At the GGA-PBE level, substitutional Al on the Si site (Al_Si) in β-silicon nitride (5.56% Al) (remark: doubtful: the moment doesn't fit the electron count, so bands are partly filled on this k-mesh) shows a total magnetization of the cell of 0.691 μB and a largest single-site spin moment (m_max) of 0.171 μB.

According to DFT-LDA, SnGeSi2O8 (C2) has a volume of 13.8 Å³ per atom.